Within r²SCAN, a neutral iron antisite on the titanium site in trigonal Al3 Fe1 Si2 Ti3 (No. 157) (27-atom supercell) is found to have a mean outward shift of the defect site's first shell of neighbours of -0.035 Å and a largest shift of a host atom of 0.276 Å.

A neutral gallium vacancy defect in cubic Al1 Cu1 Ga4 O8 (No. 216) (28-atom supercell) was studied in r²SCAN, where its mean outward shift of the defect site's first shell of neighbours equals 0.174 Å and its largest shift of a host atom equals 0.277 Å.

Within r²SCAN, a neutral gold antisite on the bromine site in tetragonal Au1 Br4 K2 (No. 123) (28-atom supercell) is found to have a mean outward shift of the defect site's first shell of neighbours of -0.401 Å and a largest shift of a host atom of 0.887 Å.

A neutral B vacancy in Al3BP2As2 (R3m) (32-atom cell) was studied in r²SCAN, where its mean outward shift of the defect site's first shell of neighbours equals 0.098 Å and its largest shift of a host atom equals 0.477 Å.

A neutral aluminum antisite on the gallium site (site 3 of 5) in orthorhombic Al1 Ga7 Sb8 (No. 25) (32-atom supercell) was studied in r²SCAN, where its mean outward shift of the defect site's first shell of neighbours equals 0.011 Å and its largest shift of a host atom equals 0.011 Å.

Within r²SCAN, a neutral gold vacancy defect in tetragonal Au1 In1 Pd2 (No. 123) (32-atom supercell) is found to have a mean outward shift of the defect site's first shell of neighbours of -0.048 Å and a largest shift of a host atom of 0.099 Å.

A neutral copper vacancy defect in tetragonal Cu1 Rh3 Sc4 (No. 123) (32-atom supercell) was studied in r²SCAN, where its mean outward shift of the defect site's first shell of neighbours equals -0.014 Å and its largest shift of a host atom equals 0.051 Å.

A neutral tin vacancy defect (site 4 of 4) in monoclinic Ge7 Sn5 (No. 3) (24-atom supercell) was studied in r²SCAN, where its mean outward shift of the defect site's first shell of neighbours equals -0.211 Å and its largest shift of a host atom equals 0.270 Å.